At the PET-OMAD-S (machine-learned potential) level, shandite-type Rh3Pb2S2 shows a mean atomic volume of 18.5 Å3/atom.
At the r2SCAN level, shandite-type Ni3In2Se2 (-1% biaxial strain parallel to (0001)) shows a mean atomic volume of 17.0 Å3/atom.
At the r2SCAN+SOC level, InPd6Te in #123 (uniaxial strain ∥ [110]: +1%) shows a D(E) averaged from about 0.2 eV below to about 0.2 eV above EF of 0.455 states/eV per atom, an energy difference ΔE with respect to the unstrained lattice of 0.612 meV per atom and a uniaxial stress (tension positive) of 1.169 GPa.
At the EAM (force field) level, WPt7 in #225 shows a longitudinal wave velocity of the polycrystalline aggregate of 3.850 km s⁻¹, a vt (polycrystal) of 1.550 km s⁻¹ and a Debye temperature (elastic) of 210.3 K.
At the SevenNet-0 (machine-learned potential) level, Cs2Eu2AsSb in #99 (remark: doubtful: it relaxed to a cell whose proportions differ from the given one's by over 8%) shows a lowest optical-branch frequency at the BZ center (negative for an imaginary mode) of 33.23 cm⁻¹.
At the r2SCAN level, Ti2CrPt9 in P4/mmm shows a total magnetic moment per atom of 0.28 μB per atom.
At the optB86b-vdW+U level, GdAgOTe in #129 shows a total magnetic moment per atom of 1.75 μB per atom.
At the TM level, Ta in Fd-3m shows a computed energy gap of 0.00 eV. As measured, Ta (phase not stated) has a band gap of 0 eV (a metal, no gap).
According to r2SCAN, Ca2HfNb3Ir4 in #21 (pressurized to 4 GPa) has an a of 6.264 Å, a b lattice parameter of 10.39 Å, a c-axis lattice parameter of 6.266 Å, a calculated density of 10.63 g/cm3, a mean NN distance of 2.714 Å and a minimum first-shell coordination distance d_min of Hf of 2.627 Å.
According to PBEsol, KYbSe2 (potassium ytterbium selenide) in #194 (remark: without LO-TO splitting) has a highest-frequency Γ mode without LO–TO splitting of 198 cm⁻¹.
According to MGGAC, Sc3TiO in #221 (remark: not the ground state) has a total magnetic moment per atom of 0.69 μB per atom.
At the SevenNet-0 (machine-learned potential) level, Fe2PdPt6 in C2/m shows a Hill-averaged shear modulus GH of 48.99 GPa, a VRH Young's modulus of 136.2 GPa, a Poisson's ratio from the Hill-averaged bulk and shear moduli of 0.391, a longitudinal wave velocity of the polycrystalline aggregate of 3.965 km s⁻¹, a vt (polycrystal) of 1.680 km s⁻¹ and a Debye temperature (elastic) of 230.5 K.